We ran r²SCAN on Al2BaSi2 (I4/mmm) and found that its optical absorption per unit volume of a small spherical particle in water between 400 and 700 nm is 6.6 μm²/μm³ and its optical absorption per unit volume of a small spherical particle in water between 700 and 1350 nm is 4.4 μm²/μm³.
We ran r²SCAN on Sn2FeLa6 (Fm-3m) and found that its mean Bader charge on lanthanum atoms is 0.87 e, its mean Bader charge on iron atoms is -1.37 e and its mean Bader charge on tin atoms is -1.94 e.
We ran r²SCAN+rVV10 on InCs4Br5 (I4) and found that its abs(CQ) for In is 166 MHz and its max. NQR freq. (In) is 27.6 MHz.
We ran r²SCAN+rVV10 shifted to the HSE06 gap on C11H9N3 (P-1) and found that its photon energy hν at the 1 per micron onset of direct absorption is 3.53 eV, its theoretical onset energy in excess of the band gap Eg is 0.05 eV, its photon energy hν at the 10 per micron onset of direct absorption is 3.56 eV, its α at 589 nm (direct transitions only) is 0.00 per μm and its ideal solar conversion efficiency of a 0.5 micron thick PV cell without phonon-assisted absorption is 1.1 %.
We ran r²SCAN shifted to the HSE06 gap + spin-orbit coupling on Bi2Ra3O6 (I4/mmm) and found that its refractive index n (λ → ∞) is 2.43, its ε∞ is 5.88, its index of refraction at 589 nm is 2.58, its optical birefringence (λ → ∞) is 0.266, its birefringence at 589 nm is 0.296 and its photon energy hν at the 1 per micron onset of direct absorption is 1.48 eV.
When Sc5O6 (C2/m) is calculated with r²SCAN, the real part ε1 of the complex permittivity for 633 nm light is -5.0 and the ε2 at 633 nm is 2.1.
We ran r²SCAN on InMg5Y6 (Cmmm) and found that its bulk modulus B0 is 47 GPa.
We ran r²SCAN on PbYb (P4/mmm) and found that its average Bader volume of Yb is 19.1 Å³ and its average Bader volume of Pb is 37.6 Å³.